Simulation summary

compound & symmetry & method & remark & top zone-centre optical mode [cm-1] \\
\hline
TaWN & P4/nmm & SevenNet-0 (machine-learned potential) & without LO-TO splitting & 489 \\
PtPd3Ni4 & I4/mmm & PBEsol & without LO-TO splitting & 256 \\
LaPd7As2 & I4/mmm & PBEsol & without LO-TO splitting & 217 \\
Nb5C2 & C2/c & PET-OMAD-S (machine-learned potential) & without LO-TO splitting & 650 \\